First-principles data

Task: estimate the transition-state theory on optB88-vdW//r2SCAN+rVV10 result for H2O adsorbed on a full inhibitor layer of aniline (bound by aniline → C6H6N* + ½ H2; 2.6 per nm²) on clean (110) surface of molybdenum (at a gas pressure of 10 Pa, in a 1.54 nm² simulation cell) (remark: r2SCAN+rVV10 missed its lab check on layers' densities and losses).
Answer: log10 of the fractional coverage of physisorbed or chemisorbed intact molecules in equilibrium with the gas at 250 °C, not counting reactions -7.5

Task: estimate the a collision-limit estimate on ωB97M(2)//PBE0-D3(BJ) result for the gas-phase reaction Y(OSiMe3)3 → Y(OSiMe3)2 + OSiMe3 (remark: not checked against measurements).
Answer: upper limit of log10 k∞ (k∞ in s⁻¹) at 200 °C -41.1, upper limit of log10 k∞ (k∞ in s⁻¹) at 300 °C -30.7 and upper limit of log10 k∞ (k∞ in s⁻¹) at 400 °C -23.5

Q: What does RPBE on r2SCAN geometries give for Ru in solid solution in hexagonal vanadium nitride in P6̄m2, hexagonal (rich conditions defined by equilibrium with the elemental solids or by vacancy formation energies falling to zero, other intermetallic or compound phases disregarded) (remark: the same calculation in r2SCAN missed its lab check)?
A: The equilibrium activation energy Q for diffusion via V vacancies in the V-rich limit, measured from its lowest-energy site is 6.29 eV and the activation energy for V-vacancy-mediated diffusion at equilibrium under N-rich conditions, referenced to the most stable site is 4.34 eV.

Task: estimate the r2SCAN+rVV10//rev-vdW-DF2 result for the reaction Ni(CH2CHCH2)(Cp)* → Ni(CH2CHCH2)* + (Cp)* on Ni-terminated δ-Ni2Si(100) (axes b < a < c) (remark: this method puts whole depositions too far uphill).
Answer: ΔE of reaction with adsorbates at infinite separation -0.08 eV

Q: What does ωB97M-V//ωB97X-D3(BJ) give for gaseous SiH3(CH2tBu) (name: (neopentyl)silane)?
A: The E(cation, optimized) − E(cation, neutral geometry) is -0.92 eV.

Task: estimate the PBEsol ΔSCF on r2SCAN geometries result for an O atom (bonded to 2 Ti at 1.90 to 2.03 Å and 1 Zr at 2.11 Å; 1.8 Å into the amorphous ZrO2 from the electrode's outer plane) in a stack of amorphous ZrO2 between TiN(001) electrodes with 5.2 more O per nm² (remark: atoms' shifts narrowly missed their lab check; one small model of the interface; the shift's zero is unsure by a few tenths of an eV).
Answer: O 1s core-level shift with respect to the mean binding energy in a-ZrO₂ 3–5.5 Å from the metal -0.42 eV, initial-state part of the O 1s XPS chemical shift, measured from the mean peak position 3–5.5 Å away from the metal in the amorphous ZrO₂ 0.17 eV and electronic relaxation contribution to the O 1s BE shift vs. the average over oxygen atoms 3 to 5.5 Å from the metal in amorphous ZrO₂ -0.59 eV

Task: estimate the CCSD(T)//ωB97X-D3(BJ) result for the gas-phase dissociative ionization e⁻ + BMe3(AsH3) → BMe3 + AsH3⁺ + 2 e⁻ (remark: not checked against measurements).
Answer: minimum energy thermochemically required for the reaction at 0 K 9.74 eV

Q: What does r2SCAN on r2SCAN+rVV10 geometries give for intact adsorbed pyrrole on pristine iridium (111) substrate (areal coverage of 0.98 per square nanometer)?
A: The work function after adsorption is 4.01 eV.

Task: estimate the PBE0-D3(BJ)//ωB97X-D3(BJ) result for the gas-phase ion-pair formation e⁻ + GeCl4(NMe3) → GeCl3(NMe3)⁺ + Cl⁻ + e⁻ (remark: not checked against measurements).
Answer: minimum energy thermochemically required for the reaction at 0 K 5.60 eV

Task: estimate the TASK on r2SCAN geometries result for InGaZnO₄ (R3m) with [Be_Zn] = 7.7×10²⁰ cm⁻³ (6.25% of all Zn sites) (crystalline, Ga and Zn in distinct layers, ordered neutral dopants, lattice constants fixed at pristine r2SCAN values, SOC neglected) (remark: not checked against measurements).
Answer: VBM energy of the doped crystal relative to the pristine VBM, after alignment at the host cores -0.034 eV, remaining spectral weight at the top of the valence band 89 %, proportion of the VBM wavefunction residing on Be 0.1 %, ΔE_CBM (doped minus undoped, host cores aligned) 0.001 eV, unfolded weight at the conduction band edge E_c 100 % and atom-projected weight of Be at the conduction band edge E_C 0.3 %

Q: What does harmonic transition-state theory on rev-vdW-DF2 give for the formation of AlI* and CH₃CH(CH₂)CH₃* from Al(CH₃CH(CH₂)CH₃)I* on the Al-terminated (110) facet of γ-phase TiAl (remark: this method missed its lab check on barriers)?
A: The 200 °C forward rate constant, log10(k/s⁻¹) is 7.8, the 300 °C forward rate constant, log10(k/s⁻¹) is 8.6, the 400 °C forward rate constant, log10(k/s⁻¹) is 9.2 and the log10(k_rev/s⁻¹) at 300 °C, per site at unit coverages is 11.5.

Task: estimate the r2SCAN result for the (O_{N} + Mg_{Si}) complex in β-silicon nitride (lowest-energy structure taken separately for each charge) (remark: the supercell may bias an open shell's anisotropy; not checked against measurements).
Answer: lowest principal value of the defect elastic dipole, q = +1, Fermi energy at the valence-band maximum (expansion positive) 9.8 eV, median eigenvalue of P_ij for q = +1 and E_F = E_v (positive = lattice expansion) 12.3 eV and highest principal component of the elastic dipole tensor, P_max (charge state +1, Fermi level at the valence band maximum, positive for expansion of the host) 15.2 eV

Q: What does LAK on r2SCAN geometries give for Ge (Fd-3m) doped with 1.56 at.% substitutional Si (6.8×10²⁰ cm⁻³) (regularly spaced neutral dopants, constrained to the pristine r2SCAN cell, no SO coupling, CBM assigned to the L point) (remark: not checked against measurements)?
A: The theoretical energy gap of the pure host crystal is 0.754 eV and the energy separation of filled and empty bands in the doped crystal at the calculated k-points is 0.755 eV.

Task: estimate the HSE06 on r2SCAN geometries result for [101̄](101) slip in tetragonal germanium dioxide in P4₂/mnm, tetragonal (cut between adjacent atomic planes with a spacing of 0.74 Å) (remark: not checked against measurements).
Answer: unstable stacking fault energy γ_usf with relaxation only normal to the slip plane 4305 mJ/m²

Task: estimate the r2SCAN+rVV10 with HSE06 band edges result for Ta_{Hf} in 1T-hafnium disulfide (μ_i = μ_i(pure element) for every species) (remark: not checked against measurements).
Answer: defect formation energy with E_F halfway between the VBM and CBM 1.93 eV and most stable charge state with the Fermi level at midgap 1 e

Q: What does harmonic transition-state theory on RPBE//rev-vdW-DF2 give for the reaction Ta((CH3)3CN)(N(CH3)2)3* → Ta((CH3)3CN)(CH3NCH2)(N(CH3)2)2* + H* on Al-terminated Al3Ta(110) (remark: the barrier may be too low, as DFT didn't follow the whole path; the reactant is unbound in this method, so this means little)?
A: The 200 °C forward rate constant, log10(k/s⁻¹) is 0.1, the 300 °C forward rate constant, log10(k/s⁻¹) is 2.2 and the 400 °C forward rate constant, log10(k/s⁻¹) is 3.8.

Q: What does r2SCAN give for cubic indium arsenide in F4̄3m, cubic (under uniaxial tension along [110], all other stress components relaxed)?
A: The transverse strain perpendicular to the loading direction and to [001] at 15% tensile strain is 0.4 %, the transverse strain perpendicular to the loading direction and to [001] at 17.5% tensile strain is 0.6 %, the transverse strain perpendicular to the loading direction and to [001] at 20% tensile strain is 0.7 %, the transverse strain perpendicular to the loading direction and to [001] at 22.5% tensile strain is 0.8 %, the transverse strain perpendicular to the loading direction and to [001] at 25% tensile strain is 0.8 % and the transverse strain perpendicular to the loading direction and to [001] at 27.5% tensile strain is 0.5 %.

Task: estimate the RPBE on r2SCAN geometries result for Al on Ru's site in Ru in P63/mmc (remark: not checked against measurements).
Answer: solution energy of Al relative to bulk Al -0.71 eV

Q: What does HSE06 on r2SCAN geometries give for the F-43m phase of SiGe with In-for-Ge substitution at 6.25% of the Ge positions (doping level 1.5×10²¹ cm⁻³) (ordered alloy, neutral dopants in a periodic supercell, undoped r2SCAN lattice parameters, without SOC) (remark: not checked against measurements)?
A: The cell volume times rms matrix element of the dopant potential between valence states separated by 0.80 Å⁻¹ and lying 0.36 eV from the band edge is 140 eV Å³.

Q: What does B2GP-PLYP-D3(BJ)//ωB97X-D3(BJ) give for the gas-phase dissociative electron attachment e⁻ + WCp(CO)2(NO) → W(CO)2(NO) + Cp⁻ (remark: not checked against measurements; spin-contaminated)?
A: The minimum energy thermochemically required for the reaction at 0 K is 4.37 eV.

Q: What does r2SCAN give for hexagonal wurtzite Al₀.₇₅Sc₀.₂₅N having Zn on 6.25% of its cation sites and compensating vacancies on 2.08% of its N sites (σ = 0, Al₃₃Sc₁₂Zn₃N₄₇ SQS (one configuration), lowest path found for P reversal of 48 f.u., no constraint on the path) (remark: not checked against measurements)?
A: The polarization reversal barrier is 72.9 meV per formula unit.

Task: estimate the r2SCAN result for Br on O's site in α-Al2O3 in R-3c (charge +1) (remark: such values missed their lab check, which had only other elements).
Answer: initial-state Al 2p core-level binding-energy shift relative to the perfect crystal, averaged over 2 atoms 2.2 Å from the defect center 0.54 eV and initial-state Al 2p core-level binding-energy shift relative to the perfect crystal, averaged over 2 atoms 2.3 Å from the defect center 0.72 eV

Q: What does r2SCAN-D4//ωB97X-D3(BJ) give for the gas-phase dissociative electron attachment e⁻ + Mo(cod)(CO)3 → Mo(cod)(CO)2⁻ + CO (cod: 1,5-cyclooctadiene) (remark: not checked against measurements)?
A: The minimum energy thermochemically required for the reaction at 0 K is 1.02 eV.

Task: estimate the scalar-relativistic MP2 result for an isolated pair of neutral C and Y atoms (lowest electronic state found, relative to the separate atoms) (remark: not checked against measurements).
Answer: energy relative to the separated atoms at R = 0.9 Å 64.61 eV, energy relative to the separated atoms at R = 1 Å 37.78 eV, energy relative to the separated atoms at R = 1.1 Å 21.97 eV, energy relative to the separated atoms at R = 1.2 Å 11.52 eV, energy relative to the separated atoms at R = 1.3 Å 5.479 eV and energy relative to the separated atoms at R = 1.4 Å 1.727 eV

Q: What does RPBE at r2SCAN's lattice give for the (Sb_{Si} + N_{Si}) complex in silicon-I (0 charge state, C_3v configuration)?
A: The ⟨d(N–Si)⟩ (defect N, 3 neighbors, 64-site cell, 1 k-point) is 1.851 Å.

Task: estimate the HSE06 result for interstitial Cr in cubic Sc2O3 in Ia-3 (remark: a lower state may be missing; a further charge may be stable; a charge may not be stable; the carriers may be the host's own; this method missed its lab check).
Answer: highest thermodynamically stable charge state 4 e

Q: What does r2SCAN+rVV10//rev-vdW-DF2 give for Ta(CH3NCH2)(N(CH3)2) adsorbed on N-terminated ε-TaN(10-11) (remark: the same calculation in rev-vdW-DF2 missed its lab check)?
A: The formation energy referenced to solid Ta and gas-phase CH₄, NH₃ and H₂ is 1.45 eV.

Q: What does ωB97X-D3(BJ) give for gaseous ZrF4(py)⁺ (doublet, in loosely held pieces, cation of: tetrafluoro(pyridine)zirconium)?
A: The ZPE is 2.631 eV.

Q: What does HSE06 on r2SCAN+rVV10 geometries give for Ge-doped Pca21 ZrO₂, 12.5% of cation sites, with (100)-layered dopants occupying adjacent cation planes in sequence (no applied stress, Zr₂₈Ge₄O₆₄ supercell, polarization reversed uniformly by way of the tetragonal phase) (remark: not checked against measurements)?
A: The polarization reversal barrier is 47.7 meV per formula unit.

Q: What does a collision-limit estimate on ωB97M(2)//PBE0-D3(BJ) give for the gas-phase reaction SiCl(OiPr)3 → SiCl(OiPr)2 + OiPr (remark: not checked against measurements)?
A: The upper limit of log10 k∞ (k∞ in s⁻¹) at 200 °C is -37.0, the upper limit of log10 k∞ (k∞ in s⁻¹) at 300 °C is -26.8 and the upper limit of log10 k∞ (k∞ in s⁻¹) at 400 °C is -19.7.

Q: What does HSE06-D3(BJ)//r2SCAN+rVV10 give for the reaction O-H* + Ru(PhEt)(Et-chd) → O-Ru(Et-chd)(PhEt·H)* (Ru(PhEt)(Et-chd) = (1-ethyl-1,4-cyclohexadiene)(ethylbenzene)ruthenium) on amorphous HfO₂ film surface with an areal OH density of 6.7/nm² (1.19 nm² surface unit cell) (remark: r2SCAN+rVV10 missed its lab check on barriers; a lower path may exist; crowded by its periodic images; one patch of a glass that a learned potential made)?
A: The E_a from the adsorbed state is 2.09 eV and the transition-state energy relative to the separated reactants is 0.44 eV.

Task: estimate the RPBE ΔSCF on r2SCAN+rVV10 geometries result for a surface Ti atom (bonded to 7 Si, and to F and 2 C of the adsorbate; 0.2 Å above the adsorbate-free surface's top heavy atom) beside reacted hexafluorobutadiene (split into C4F3 (on Si and Ti) and 3 × F (on Ti)) on bare C54-TiSi2(001) (coverage 0.64 per nm²) (remark: its lab check passed, but had no case like this; the thin slab distorts; the surface is metastable, as it has a lower form; other products may be lower).
Answer: Ti 2p3/2 binding energy shift relative to the substrate peak 1.10 eV